{"compound": "aqueous-phase scission of the niobium–oxygen bond in NbO(OH)2-ONbO(OH)2 (a molecular model for Nb2O5) by H2O2 (whose oxygen–oxygen bond stays intact)", "system": "3 additional explicit water molecules, 1 M etchant, pathway in which the metal first binds the incoming group", "method": "LC-ωPBE-D3(BJ)/SMD//B3LYP-D4", "remark": "this method missed its lab check; the metal has fewer neighbors than in many solids, so may react far more easily than its film; the metal may hold too few waters; ωB97M-V's barriers on metals are below measured ones; forms with a further bridge, which can be much lower, were left out", "Gibbs free energy of activation ΔG‡ at 25 °C for the greatest climb from the reactants or any previously reached minimum [kJ/mol]": 7.6, "base-10 logarithm of the per-bond Eyring rate in s⁻¹ at 25 °C and an etchant concentration of 1 mol L⁻¹": 11.5}
{"compound": "Al3Sc", "space_group": "Pm-3m", "system": "free-standing 0.93 nm diameter [111] nanowire, 28 atoms per repeat, as Al21Sc7", "method": "RPBE on rescaled r2SCAN geometries", "remark": "this method missed its lab check on elements' work functions; run without spin, though it may be magnetic", "electron work function [eV]": 3.67}
{"compound": "gas-phase reaction Ta(OEt)5 + H2 → TaH(OEt)4 + EtOH", "method": "r2SCAN-D4//PBE0-D3(BJ)", "remark": "not checked against measurements; the saddle lies below the separated products", "ΔH^‡ at 298 K for one step, referenced to isolated reactants [kJ/mol]": 104.6}
{"compound": "isolated Ca⁰–As⁰ atom pair", "system": "lowest unrestricted SCF solution located", "method": "scalar-relativistic r2SCAN", "net number of unpaired electrons at 0.5 Å": 3, "net number of unpaired electrons at 0.6 Å": 3, "net number of unpaired electrons at 0.7 Å": 3, "net number of unpaired electrons at 0.8 Å": 3, "net number of unpaired electrons at 0.9 Å": 1, "net number of unpaired electrons at 1 Å": 1}
{"compound": "amorphous Al2O3 on amorphous InGaZnO4", "system": "Zn atom (bonded to 4 O at 1.94 to 2.06 Å; 2.3 Å from the defect's centre; 7.0 Å into the amorphous InGaZnO4 from the interface) at an O vacancy (charge 0; 6.4 Å into the amorphous InGaZnO4 from the interface) in a stack", "method": "HSE06 ΔSCF", "remark": "atoms' shifts narrowly missed their lab check; one small model of the interface", "change in the same atom's Zn 2p binding energy on introducing the defect [eV]": 0.46}
{"compound": "a-SiO2 with a surface OH coverage of 4.1 per nm²", "system": "reaction O-H* + MoOCl4 → O-MoOCl3* + HCl at a full inhibitor layer of bis(dimethylamino)dimethylsilane (bound by SiMe2(NMe2)2 + H* → SiC4H12N* + C2H7N; 2.1 per nm²), 1.45 nm² periodic slab model", "method": "r2SCAN+rVV10", "remark": "not checked against measurements; one patch of a glass that a learned potential made; the adsorbed precursor is ionized, so this holds only at about one per cell; the slab has a lower form", "activation barrier from the adsorbed state [eV]": 1.15}
{"compound": "gaseous SnH(OH)3", "system": "name: hydridotrihydroxotin", "method": "ωB97X-D3(BJ)", "vibrational zero-point energy [eV]": 1.268, "harmonic wavenumber of the lowest-frequency vibration [cm-1]": 107, "highest harmonic frequency ω_max [cm-1]": 3893}
{"compound": "decomposition of surface-bound CH2CH(CH2)O to surface-bound CH2CHCH2 and oxygen adatom on Rh(211)", "method": "harmonic transition-state theory on RPBE//rev-vdW-DF2", "log10 of the forward rate constant in s⁻¹ at 200 °C": 7.9, "log10 of the forward rate constant in s⁻¹ at 300 °C": 8.8, "log10 of the forward rate constant in s⁻¹ at 400 °C": 9.5, "300 °C reverse rate constant per site at unit coverages, log10(k/s⁻¹)": -7.0}
{"compound": "vacant O site in amorphous Ga–Zn oxide (Ga:Zn = 1:5)", "method": "r²SCAN", "remark": "a learned potential made the glass; not checked against measurements", "standard deviation over samples of the long-range migration barrier from the deepest site, charge +2 [eV]": 0.19}
{"compound": "amorphous InGaZnO4 quenched at 3 K/ps", "system": "O atom (neighbours Ga at 1.81 Å (which has 4 O), Zn at 1.93 Å (4 O), Ga at 1.95 Å (4 O); 2.59 Å from the defect) at interstitial H (charge -1; as H on metal; nearest metals Ga at 1.6 Å, Zn at 2.0 Å, Zn at 2.4 Å, Ga at 3.1 Å and Zn at 3.1 Å)", "method": "r²SCAN", "remark": "not checked against measurements; a learned potential made the glass; usually not the lowest form at this charge; without the cell's charged background, about 0.2 eV higher per unit of positive charge; with the core hole its sign may differ", "O 1s XPS binding energy shift (initial-state approximation) referenced to the mean of all O sites in the defect-free film [eV]": -0.40, "defect-induced initial-state shift in the O 1s binding energy of the same atom [eV]": -0.63}
{"compound": "flat, uncovered (001) face of CuAl in the C2/m structure, ending in a layer of Cu atoms", "system": "cut with its top layer 1.33 Å above the next (Al/Cu) layer, primitive surface cell, cell with β = 125°", "method": "r²SCAN", "Δd_12/d_12 [%]": -15.1}
{"compound": "gas-phase ion-pair formation e⁻ + BH2Ph → BH2⁺ + Ph⁻ + e⁻", "method": "CCSD(T)//ωB97X-D3(BJ)", "remark": "not checked against measurements", "thermodynamic threshold energy at 0 K [eV]": 12.23}